First-principles data

formula  case  method  remark  work function of the uncoated surface [eV]
pristine TiN(100)  ordered monolayer of the alcohol C18H38O (R-OH → RO* + ½ H2, R = octadecyl), molecular coverage 4.48 nm⁻², 2 per periodic cell  optB88-vdW on rev-vdW-DF2 geometries  not checked against measurements; noisy by about 0.05 eV  3.19
clean Al(111)  ordered monolayer of the thiol C10H5F17S (R-SH → RS* + ½ H2, R = 1H,1H,2H,2H-perfluorodecyl), molecular coverage 3.63 nm⁻², 1 per periodic cell  r2SCAN+rVV10 on rev-vdW-DF2 geometries  not checked against measurements  4.17
clean Ta(110)  ordered monolayer of C6H6O (R-OH → RO* + ½ H2, R = phenyl), molecular coverage 3.72 nm⁻², 2 per periodic cell  optB88-vdW on rev-vdW-DF2 geometries  not checked against measurements; noisy by about 0.05 eV  5.00
clean Ir(111)  ordered monolayer of the phosphonic acid C7H9O3P (R-PO(OH)2 → RPO3H* + ½ H2, R = benzyl), molecular coverage 3.93 nm⁻², 2 per periodic cell  r2SCAN+rVV10 on rev-vdW-DF2 geometries  not checked against measurements  5.64
clean Pt(111)  ordered monolayer of the phosphonic acid C12H27O3P (R-PO(OH)2 → RPO3* + H2, R = dodecyl), molecular coverage 5 nm⁻², 1 per periodic cell  optB88-vdW on rev-vdW-DF2 geometries  not checked against measurements; noisy by about 0.05 eV  5.99
clean Co(0001)  ordered monolayer of the carboxylic acid C7H5F9O2 (R-COOH → RCOO* + ½ H2, R = 1H,1H,2H,2H-perfluorohexyl), molecular coverage 3.81 nm⁻², 2 per periodic cell  optB88-vdW on rev-vdW-DF2 geometries  not checked against measurements; noisy by about 0.05 eV  5.23
bare Ni(111)  ordered monolayer of the thiol C12H23F3S (R-SH → RS* + ½ H2, R = 12,12,12-trifluorododecyl), 4.81 molecules per nm², 1 per cell  optB88-vdW on rev-vdW-DF2 geometries  not checked against measurements; noisy by about 0.05 eV  5.39
pristine NiAl(110)  ordered monolayer of the alkyne C6H10 (R-C≡CH → RCC* + ½ H2, R = butyl), molecular coverage 4.33 nm⁻², 1 per periodic cell  optB88-vdW on rev-vdW-DF2 geometries  not checked against measurements; noisy by about 0.05 eV  4.91
clean Ru(10-10)  ordered monolayer of the amine C6H7N (R-NH2 → RNH2*, R = phenyl), molecular coverage 3.49 nm⁻², 2 per periodic cell  rev-vdW-DF2  not checked against measurements  5.04
clean W(110)  ordered monolayer of the carboxylic acid C12H25NO2 (R-COOH → RCOO* + ½ H2, R = 11-aminoundecyl), molecular coverage 4.04 nm⁻², 2 per periodic cell  optB88-vdW on rev-vdW-DF2 geometries  not checked against measurements; noisy by about 0.05 eV  5.07
bare CoSi2(111), ending in a Si-Co-Si trilayer  ordered monolayer of the amine C18H39N (R-NH2 → RNH2*, R = octadecyl), molecular coverage 5.47 nm⁻², 2 per periodic cell  optB88-vdW on rev-vdW-DF2 geometries  not checked against measurements; noisy by about 0.05 eV  5.31
clean Cu(100)  ordered monolayer of the thiol C6H5F9S (R-SH → RS* + ½ H2, R = 1H,1H,2H,2H-perfluorohexyl), molecular coverage 3.16 nm⁻², 1 per periodic cell  BEEF-vdW on rev-vdW-DF2 geometries  not checked against measurements  4.73
clean Mo(110)  ordered monolayer of C6H6O (R-OH → RO* + ½ H2, R = phenyl), molecular coverage 4.09 nm⁻², 2 per periodic cell  rev-vdW-DF2  not checked against measurements  4.85
clean tetragonal W2N(001) with the β-Mo2N structure  ordered monolayer of the thiol C18H38S (R-SH → RS* + ½ H2, R = octadecyl), molecular coverage 3.64 nm⁻², 2 per periodic cell  BEEF-vdW on rev-vdW-DF2 geometries  not checked against measurements  4.18
bare Rh(111)  ordered monolayer of the sulfonic acid C4H10O3S (R-SO3H → RSO3* + ½ H2, R = butyl), 4.6 molecules per nm², 2 per cell  optB88-vdW on rev-vdW-DF2 geometries  not checked against measurements; noisy by about 0.05 eV  5.46
pristine ZrN(100)  ordered monolayer of the carboxylic acid C13H26O2 (R-COOH → RCOO* + ½ H2, R = dodecyl), molecular coverage 3.82 nm⁻², 2 per periodic cell  optB88-vdW on rev-vdW-DF2 geometries  not checked against measurements; noisy by about 0.05 eV  2.70
pristine RuAl(110)  ordered monolayer of the thiol C6H6S (R-SH → RS* + ½ H2, R = phenyl), molecular coverage 3.99 nm⁻², 2 per periodic cell  rev-vdW-DF2  not checked against measurements; r2SCAN+rVV10's magnetism here may be an artefact  4.94
clean Ag(111)  ordered monolayer of the amine C8H19N (R-NH2 → RNH2*, R = octyl), molecular coverage 5.56 nm⁻², 2 per periodic cell  r2SCAN+rVV10 on rev-vdW-DF2 geometries  not checked against measurements  4.53
pristine RuO2(110)  ordered monolayer of the carboxylic acid C13H26O2 (R-COOH → RCOO* + H*, R = dodecyl, H* on a surface anion), molecular coverage 3.4 nm⁻², 2 per periodic cell  rev-vdW-DF2  not checked against measurements; r2SCAN+rVV10's magnetism here may be an artefact  5.68
theta-TaN(0001) terminated by Ta  ordered monolayer of the amine C10H6F17N (R-NH2 → RNH2*, R = 1H,1H,2H,2H-perfluorodecyl), molecular coverage 3.36 nm⁻², 1 per periodic cell  optB88-vdW on rev-vdW-DF2 geometries  not checked against measurements; noisy by about 0.05 eV  5.26
bare WC(0001), ending in W  ordered monolayer of the carboxylic acid C19H38O2 (R-COOH → RCOO* + ½ H2, R = octadecyl), 3.9 molecules per nm², 2 per cell  BEEF-vdW on rev-vdW-DF2 geometries  not checked against measurements  5.11
clean β-Mo2N(001)  ordered monolayer of the carboxylic acid C13H26O2 (R-COOH → RCOO* + ½ H2, R = dodecyl), molecular coverage 5.54 nm⁻², 1 per periodic cell  optB88-vdW on rev-vdW-DF2 geometries  not checked against measurements; r2SCAN+rVV10's magnetism here may be an artefact; noisy by about 0.05 eV  4.15
clean Ti(0001)  ordered monolayer of the amine C6H7N (R-NH2 → RNH2*, R = phenyl), molecular coverage 3.37 nm⁻², 1 per periodic cell  rev-vdW-DF2  not checked against measurements; r2SCAN+rVV10's magnetism here may be an artefact  4.58
clean Pd(111)  ordered monolayer of the phosphonic acid C18H39O3P (R-PO(OH)2 → RPO3H* + ½ H2, R = octadecyl), molecular coverage 5.09 nm⁻², 1 per periodic cell  optB88-vdW on rev-vdW-DF2 geometries  not checked against measurements; r2SCAN+rVV10's magnetism here may be an artefact; noisy by about 0.05 eV  5.60